DFT results

formula	space group	method	DOS near E_F (about ±0.2 eV) [states/eV per atom]	Fermi-surface average of v_F [10⁵ m/s]	orientationally averaged unscreened plasma frequency [eV]	in-plane Drude plasma frequency [eV]	Drude plasma energy ħω_p along the c axis [eV]	direction-averaged resistivity scaling figure of merit (ρ_0λ) [10⁻¹⁶ Ω m²]
Sr₂PdAg	P4/mmm, no. 123	r2SCAN	0.482	5.885	4.769	4.826	4.652	16.68